DFT results

α-cristobalite SiO2(101) with a single-silanol surface concentration of 4.9 × 10¹⁴ cm⁻², reaction O-ZrCl3* + H → O-ZrCl2* + HCl (ligand's removal by a hydrogen atom; following O-H* + ZrCl4 → O-ZrCl3* + HCl; the grafted Zr is bonded to one O and one OH of the surface), 1.63 nm² cell | r2SCAN+rVV10 | energy of the slab's highest occupied state with respect to vacuum prior to reaction -8.28 eV | slab LUMO energy relative to vacuum before the reaction step -3.47 eV | μz(TS) − μz(initial surface) per cell with z pointing out of the surface 0.00 e Å
Si(110):F (1 F per top Si), etch step (*Si)(*SiF)SiF2 + HF(g) → (*Si)SiF3 + *SiHF (HF breaking the Si-Si chain bond; once the site has reacted with 1 F2), 1.25 nm² cell | r2SCAN+rVV10 (remark: its k-points omit Γ, so the gap may be too wide) | energy of the highest occupied state of the initial slab, referenced to vacuum -7.08 eV | lowest unoccupied level of the slab relative to the vacuum level before reaction -5.07 eV
amorphous Si3N4 with 4.3 NH2 and 4.3 NH per nm², full inhibitor layer of trichloro(propyl)silane (bound by Si(nPr)Cl3 + H* → SiC3H7Cl2* + HCl), 1.16 nm² cell, 2.6 molecules per nm² | r2SCAN+rVV10 (remark: one patch of a glass that a learned potential made; sensitive to the site; the slab has a lower form) | HOMO level of the slab relative to vacuum -5.07 eV | vacuum-referenced conduction band minimum (CBM) of the slab -1.09 eV